Calculated properties

PET-OMat-S (machine-learned potential) predicts that Y2MoO6 (space group I-42m) (remark: without LO-TO splitting) has an ω_max(Γ) of 880 cm⁻¹. r2SCAN+rVV10 gives Co3Ag2Ru3 (space group P3m1) (remark: not the ground state) a density of states within about 0.2 eV of the Fermi energy of 0.823 states/eV per atom, a spin polarization around the Fermi energy of 0.82 % and a largest local magnetic moment (spin contribution) of 2.092 μB. DFT (r2SCAN) gives InSn3C3N (space group Pm) a harmonic average of the effective mass of holes over crystal directions of 0.225 m_e. BEEF-vdW predicts that rhombohedral BaTiO3 (ε_biax = -1.6% in the (11-20) plane) has an energy difference ΔE with respect to the unstrained lattice of 5.337 meV per atom and a mean biaxial stress (tension positive) of -3.759 GPa. mBEEF predicts that Zr2Si2TeSe (space group P4mm) (remark: doubtful: it relaxed to a cell whose proportions differ from the given one's by over 8%) has an atomic volume of 22.8 Å³/atom. HISS gives SrMn2Sb2 (space group P-3m1) (ε_biax = -1% in the (0001) plane) (remark: not the ground state; doubtful: it relaxed to a cell whose proportions differ from the given one's by over 8%) a largest local magnetic moment (spin contribution) of 4.733 μB, an energy difference ΔE with respect to the unstrained lattice of 1.853 meV per atom and a mean biaxial stress (tension positive) of -1.028 GPa. DFT (PBEsol) gives MgGeSe3 (space group R-3) a density of states within about 0.4 eV of the Fermi energy of 0.247 states/eV per atom. HISS gives FeCoNi2 (space group P4/mmm) (remark: doubtful: it relaxed to a cell whose proportions differ from the given one's by over 8%) a total magnetic moment per atom of 1.64 μB per atom.